Calculated properties

| Crystal | Space group | Case | Functional | Remark | Result |
|---|---|---|---|---|---|
| InGa2AlP4 | P-42m | - | PET-OMat-S (machine-learned potential) | - | average volume per atom 22.2 Å3/atom |
| LiLuTe<sub>2</sub> | No. 164 | - | AM05 | - | average volume per atom 26.9 Å3/atom |
| Hf6N2O | P-31m | at 2.5 GPa | r2SCAN+rVV10 | - | average volume per atom 15.0 Å3/atom |
| HfVO<sub>4</sub> | No. 109 | - | GGA-PBEsol | - | lowest zone-center optical phonon frequency (negative if imaginary) 86.71 cm-1 |
| Na<sub>2</sub>BrCl | No. 65 | - | AM05 | without LO-TO splitting | maximum zone-center phonon frequency (no LO-TO splitting) 197 cm-1 |
| K2NiF4-type Ba<sub>2</sub>SnO<sub>4</sub> | - | -0.8% biaxial strain in the (001) plane | HSE06+BSE | - | BSE refractive index at 589 nm 2.134 |
| InGa<sub>3</sub>P<sub>2</sub>Sb<sub>2</sub> | No. 6 | - | SevenNet-l3i5 (machine-learned potential) | without LO-TO splitting | maximum zone-center phonon frequency (no LO-TO splitting) 306 cm-1 |
| IrRhZnAl | No. 216 | - | HSE06 | without LO-TO splitting | maximum zone-center phonon frequency (no LO-TO splitting) 311 cm-1 |
| GaAl<sub>5</sub>P<sub>5</sub>Sb | No. 156 | - | HSE06 | - | computed direct band gap 0.921 eV |
| Ti3Mo2 | R-3m | - | GGA-PBEsol | - | average volume per atom 15.7 Å3/atom |
| CoNiCu | No. 156 | - | RPA@PBEsol | doubtful: it includes the strain energy of another functional's geometry | enthalpy of formation 0.04 eV per atom |
| In<sub>2</sub>SeS | No. 10 | - | MS-B86bl | doubtful: it includes the strain energy of another functional's geometry | mixing energy relative to InS and InSe in the R-3m structure 1.809 meV/atom |
| Ba<sub>3</sub>Mg<sub>2</sub>Cu<sub>2</sub>Bi<sub>4</sub> | No. 164 | - | Hartree-Fock | - | average volume per atom 36.3 Å3/atom |
| CaTa<sub>2</sub>O<sub>6</sub> | No. 12 | - | r²SCAN | - | density 6.636 g/cm³; mean nearest-neighbor separation 1.928 Å; lattice parameter along the a axis 10.00 Å; length of lattice vector b 3.823 Å; unit cell dimension c 7.259 Å; ∠(a, c) of the conventional cell 116.1 ° |
| AcSBr | P4/nmm | -1.2% uniaxial strain along [001] | r2SCANh | - | average volume per atom 31.8 Å3/atom |
| Ti<sub>3</sub>AsN<sub>2</sub> | No. 194 | - | HISS+SOC | - | computed E<sub>gap</sub> 0.00 eV |